Simulation summary

According to r2SCAN+rVV10, TMIn adsorbed on the clean Ni(111) surface (intact molecule, surface coverage 1.20 nm^-2) (remark: this method missed its lab check; at best metastable, as a reacted form is lower in r2SCAN+rVV10) has an E_ad (negative values indicate attraction to the surface) of -0.58 eV.

According to r2SCAN+rVV10, a single oxygen atom adsorbed on the clean α-Al2O3(0001) surface (at an adsorbate coverage of 0.73 per square nanometre) (remark: not checked against measurements) has an E_ad (negative values indicate attraction to the surface) of -2.04 eV and a binding energy relative to ½ O2 (negative = more stable than ½ O2) of 0.80 eV.

At the rev-vdW-DF2//r2SCAN+rVV10 level, C2H2 adsorbed on Si(100)-(2×1), with one H on each dimer atom (coverage 0.85 per nm², intact) (remark: not checked against measurements; at best metastable, as a reacted form is lower in r2SCAN+rVV10) shows an E_ad (negative values indicate attraction to the surface) of -0.14 eV.

According to optB88-vdW//rev-vdW-DF2, HCOOH on Cl/Mo(110) at an Cl precoverage of 5.3 atoms/nm² (in-plane cell area 1.12 nm²) (remark: the same calculation in rev-vdW-DF2 missed its lab check on clean surfaces; the layer rearranges into a higher form than its reference, and a lower one may exist) has an adsorption energy, with more negative values meaning stronger binding of -1.06 eV and an adsorption energy difference from the bare surface (positive if weaker) of 0.66 eV.

According to rev-vdW-DF2, 2,2,6,6-tetramethyl-3,5-heptanedione (enol) adsorbed on bare Cu(111) (intact molecule, surface coverage 0.67 nm^-2) (remark: the same calculation in r2SCAN+rVV10 missed its lab check) has an E_ad (negative values indicate attraction to the surface) of -0.74 eV.

According to optB88-vdW//rev-vdW-DF2, CH3CH2OH adsorbed on the Rh(111) surface (remark: the same calculation in rev-vdW-DF2 missed its lab check) has an adsorption energy, with more negative values meaning stronger binding of -0.81 eV and an energy of formation from CH4(g), H2O(g) and H2(g) of 0.84 eV.

At the rev-vdW-DF2 level, ZnCl2 adsorbed on Ir(111) (remark: this method missed its lab check) shows an adsorption energy, with more negative values meaning stronger binding of -1.76 eV and an E_f [reference phases: Zn(s), HCl(g), H2(g)] of -2.55 eV.

At the RPBE-D3//r2SCAN+rVV10 level, di-sec-butylamine adsorbed on α-cristobalite SiO2(101) with 4.9 single silanols per nm² (intact molecule, surface coverage 0.61 nm^-2) (remark: the same calculation in r2SCAN+rVV10 missed its lab check) shows an E_ad (negative values indicate attraction to the surface) of -1.07 eV.

At the RPBE//rev-vdW-DF2 level, NH3 adsorbed on the TiSi2 (131) facet terminated by silicon and titanium (C54 structure, a axis shortest, c axis longest) (remark: the same calculation in rev-vdW-DF2 missed its lab check) shows an adsorption energy, with more negative values meaning stronger binding of -1.03 eV.

At the rev-vdW-DF2 level, cyclo[CH2CH2CH2CH2CHCH](ads) on Ru(0001) (remark: this method missed its lab check) shows an adsorption energy, with more negative values meaning stronger binding of -1.47 eV and a formation energy ΔE_f with respect to gaseous CH4 and H2 of 3.76 eV.

At the RPBE//rev-vdW-DF2 level, atomic I adsorbed on Si-terminated Mo3Si(110) precovered with 8.9 Si per nm² (1.35 nm² cell) (remark: the same calculation in rev-vdW-DF2 missed its lab check on clean surfaces) shows an adsorption energy, with more negative values meaning stronger binding of -2.05 eV and an adsorption energy difference from the bare surface (positive if weaker) of -0.03 eV.

At the ωB97M-V//r2SCAN+rVV10 level, AlMe2Cl adsorbed on fluorinated anatase TiO2(001), with 4.7 terminal F per nm² (intact molecule, surface coverage 0.78 nm^-2) (remark: not checked against measurements; the real surface's reconstruction is left out; counts from the monomer, though the vapour can be largely dimers) shows an E_ad (negative values indicate attraction to the surface) of -1.57 eV.

At the rev-vdW-DF2//r2SCAN+rVV10 level, SiHMe3 adsorbed on AlN(0001), with NH2 on three in four of the top Al atoms and NH3 on the rest (intact molecule, surface coverage 1.00 nm^-2) (remark: not checked against measurements; the slab has an unscreened polarization field) shows an E_ad (negative values indicate attraction to the surface) of -0.31 eV.

According to r2SCAN+rVV10, H2 on NH-terminated θ-TaN(0001), a complete NH layer occupying the next N sites (intact molecule, surface coverage 1.12 nm^-2) (remark: not checked against measurements; an idealized termination) has an E_ad (negative values indicate attraction to the surface) of -0.06 eV.

According to ωB97M-V//r2SCAN+rVV10, octafluorocyclobutane adsorbed on amorphous HfO2 with 6.7 OH per nm² (coverage 0.84 per nm², intact) (remark: not checked against measurements; one small patch, and a learned potential made the glass) has an E_ad (negative values indicate attraction to the surface) of -0.68 eV.

At the HSE06-D3//r2SCAN+rVV10 level, EtSH adsorbed on amorphous Si2N2O with 1.7 NH2, 3.4 OH and 3.4 NH per nm² (intact molecule, surface coverage 0.85 nm^-2) (remark: not checked against measurements; one small patch, and a learned potential made the glass; the surface is metastable, as it has a lower form) shows an E_ad (negative values indicate attraction to the surface) of -0.63 eV.